A 2D sheet of molybdenum(IV) telluride (MoTe2) in P-6m2, hexagonal (1-layer-thick film) was studied in HISS, where its ionization energy equals 5.29 eV. Experiment gives MoTe2 (P63/mmc) an ionisation energy of 4.9 eV ((0001) face, photoemission).
the (100) ordered ZnS0.4Te0.6 surface in I-4m2, tetragonal (4.1 Å slab) was studied in HSE, where its ionization energy equals 5.63 eV.
the (100) LuBiO3 surface in Pnma, orthorhombic (9.1 Å slab) was studied in HSE, where its ionization energy equals 6.08 eV.
the (001) AlSiP3 surface in Pnma, orthorhombic (6.1 Å slab) was studied in HSE, where its ionization energy equals 5.61 eV.
Within r²SCAN, the (11-20) ordered CdSe0.75Te0.25 surface in R3m, rhombohedral (8.7 Å slab) is found to have an ionization energy of 5.85 eV.
Within HSE06+D3, a 2D sheet of ZrSn2Se6 in R-3, rhombohedral (2-layer slab) is found to have an ionization energy of 6.72 eV.
Within HSE, the (11-20) surface of CsSrBr3 in R3c (16.7 Å film) is found to have an ionization energy of 7.37 eV.
the (101) SrZn2As2 surface in I4/mmm, tetragonal (11.5 Å slab) was studied in GGA-PBEsol, where its ionization energy equals 4.52 eV.
Within HISS+SOC, the (100) In5PAs2Sb2 surface in Imm2, orthorhombic (8.8 Å slab) is found to have an ionization energy of 5.37 eV.
Within GGA-PBEsol, the (100) TlAuI6 surface in C2/m, monoclinic (7.2 Å slab) is found to have an ionization energy of 5.65 eV.
Within r²SCAN, the (010) ScBiS2 surface in C2/c, monoclinic (7.3 Å slab) is found to have an ionization energy of 4.20 eV.
the (010) SrMgZn2F8 surface in Cmmm, orthorhombic (7.0 Å slab) was studied in vdW-DF3-opt1, where its ionization energy equals 8.16 eV.
the (010) In2Ga3AsSb4 surface in Imm2, orthorhombic (4.4 Å slab) was studied in HISS, where its ionization energy equals 5.27 eV.
the (11-20) Li2Ba2SbBi surface in P-6m2, hexagonal (7.4 Å slab) was studied in r²SCAN, where its ionization energy equals 3.40 eV.
Within r²SCAN, the (100) BaSrZnP2 surface in Cmc2_1, orthorhombic (8.5 Å slab) is found to have an ionization energy of 3.25 eV.
Within r²SCAN, the (001) HfSeTe surface in F-43m, cubic (10.9 Å slab) is found to have an ionization energy of 5.33 eV.
A thin film exposing the (11-20) face of Ga4N3P (≈8-Å-thick layer with the outermost P substituted by As, indices in the ordered crystal's lattice basis) was studied in r²SCAN, where its ionization energy equals 4.96 eV.
Within HSE, the (11-20) InGa4NAs4 surface in R3m, rhombohedral (5.9 Å slab) is found to have an ionization energy of 5.57 eV.
the (010) K2SrZn2S4 surface in C2/m, monoclinic (8.0 Å slab) was studied in HSE, where its ionization energy equals 4.85 eV.
Within r²SCAN, the (100) BaCuPS4 surface in I-4, tetragonal (10.1 Å slab) is found to have an ionization energy of 5.08 eV.
Within GGA-PBEsol, the (11-20) surface of Li4SrBi2 in R-3m (7.2 Å film) is found to have an ionization energy of 4.00 eV.
Within r²SCAN, the (10-11) RaSb2O6 surface in P-31m, trigonal (11.0 Å slab) (remark: doubtful: the cell isn't fully relaxed) is found to have an ionization energy of 6.97 eV.
Within GGA-PBEsol, the (001) surface of ScNb2O6 in P21/c (11.3 Å film) is found to have an ionization energy of 4.93 eV.
Within BLYP, the (010) AuGaTe3 surface in P-1, triclinic (12.8 Å slab) is found to have an ionization energy of 4.28 eV.